Task: estimate the the Bethe-Salpeter equation (on r²SCAN's bands, from G0W0's gap) result for CdTiB$_2$O$_6$ [R-3] (gap: G0W0).
Answer: calculated first bright exciton energy (based on the G0W0 gap) 4.32 eV

Task: estimate the the Bethe-Salpeter equation (on r²SCAN's bands, from G0W0's gap) result for wolframite-type WMgO$_4$.
Answer: calculated first bright exciton energy (based on the G0W0 gap) 4.40 eV